Computed values

MoNi (R-3m) by MACE-MPA-0 (machine-learned potential) (remark: doubtful: the cell is unstable against strain in DFT) => modulus of rigidity (Hill average) 36.40 GPa, isotropic Young's modulus in the Voigt–Reuss–Hill (VRH) scheme 103.2 GPa, elastic stiffness coefficient c11 286.0 GPa, elastic stiffness coefficient c12 220.6 GPa, elastic stiffness coefficient c13 127.8 GPa, elastic stiffness coefficient c33 364.1 GPa
LaBi3 (Pm-3m) by MACE-MPA-0 (machine-learned potential) => modulus of rigidity (Hill average) 5.39 GPa, isotropic Young's modulus in the Voigt–Reuss–Hill (VRH) scheme 15.65 GPa, elastic stiffness coefficient c11 53.61 GPa, elastic stiffness coefficient c12 52.06 GPa, elastic stiffness coefficient c44 14.48 GPa, isotropic Poisson ratio (VRH) 0.450
ordered Sn0.1Si0.9 (I-4) by PET-OMat-S (machine-learned potential) => modulus of rigidity (Hill average) 53.59 GPa, isotropic Young's modulus in the Voigt–Reuss–Hill (VRH) scheme 131.4 GPa, elastic stiffness coefficient c11 141.6 GPa, elastic stiffness coefficient c12 43.76 GPa, elastic stiffness coefficient c13 53.28 GPa, elastic stiffness coefficient c33 134.3 GPa
InGa2P3 (P3m1) by PBEsol => modulus of rigidity (Hill average) 43.55 GPa, isotropic Young's modulus in the Voigt–Reuss–Hill (VRH) scheme 109.8 GPa, elastic stiffness coefficient c11 139.6 GPa, elastic stiffness coefficient c12 45.69 GPa, elastic stiffness coefficient c13 40.00 GPa
aluminum orthoniobate (AlNbO4) (I-4m2), lattice parameters set to ScNbO4 values by PBEsol => modulus of rigidity (Hill average) 57.93 GPa, isotropic Young's modulus in the Voigt–Reuss–Hill (VRH) scheme 146.5 GPa, elastic stiffness coefficient c11 190.2 GPa, elastic stiffness coefficient c12 62.15 GPa, elastic stiffness coefficient c13 69.07 GPa
ordered Cd3As1.5Sb0.5 (R-3m) by MACE-MPA-0 (machine-learned potential) => modulus of rigidity (Hill average) 9.18 GPa, isotropic Young's modulus in the Voigt–Reuss–Hill (VRH) scheme 25.62 GPa, elastic stiffness coefficient c11 62.27 GPa, elastic stiffness coefficient c12 39.20 GPa, elastic stiffness coefficient c13 31.78 GPa, elastic stiffness coefficient c33 45.35 GPa
Ba2TiSnO6 (Fm-3m) by PBE => modulus of rigidity (Hill average) 94.29 GPa, isotropic Young's modulus in the Voigt–Reuss–Hill (VRH) scheme 233.4 GPa, elastic stiffness coefficient c11 262.2 GPa, elastic stiffness coefficient c12 91.42 GPa, elastic stiffness coefficient c44 100.8 GPa
WNiSi2 (P4/mmm) by MACE-MPA-0 (machine-learned potential) => modulus of rigidity (Hill average) 60.52 GPa, isotropic Young's modulus in the Voigt–Reuss–Hill (VRH) scheme 168.1 GPa, elastic stiffness coefficient c11 320.5 GPa, elastic stiffness coefficient c12 225.8 GPa, elastic stiffness coefficient c13 210.6 GPa, elastic stiffness coefficient c33 331.7 GPa
Re2CuGa (P4/mmm) by PET-OMat-S (machine-learned potential) => modulus of rigidity (Hill average) 62.89 GPa, isotropic Young's modulus in the Voigt–Reuss–Hill (VRH) scheme 172.9 GPa, elastic stiffness coefficient c11 243.4 GPa, elastic stiffness coefficient c12 222.5 GPa, elastic stiffness coefficient c13 220.1 GPa, elastic stiffness coefficient c33 250.8 GPa
Pd (I4/mmm) by EAM (force field) (remark: doubtful: it relaxed to a cell whose proportions differ from the given one's by over 8%) => modulus of rigidity (Hill average) 24.37 GPa, isotropic Young's modulus in the Voigt–Reuss–Hill (VRH) scheme 70.21 GPa, energy relative to hcp 22.80 meV/atom, isotropic Poisson ratio (VRH) 0.440; vs measured: Pd (Fm-3m): Poisson's ratio 0.38; Pd (fcc, Fm-3m): shear modulus 44 GPa, Young's modulus 117 GPa
Ba3BPO3 (P63/mmc) by PBEsol => modulus of rigidity (Hill average) 29.91 GPa, isotropic Young's modulus in the Voigt–Reuss–Hill (VRH) scheme 74.64 GPa, elastic stiffness coefficient c11 116.9 GPa, elastic stiffness coefficient c12 38.50 GPa, elastic stiffness coefficient c13 25.72 GPa
Zn3SeTe2 (C2221) by Stillinger-Weber (force field) => modulus of rigidity (Hill average) 27.96 GPa, isotropic Young's modulus in the Voigt–Reuss–Hill (VRH) scheme 73.85 GPa, highest zone-center phonon frequency of the computed cell 310.2 cm-1, energy difference ΔE with respect to the I-4m2 ordered configuration -6.070 meV/atom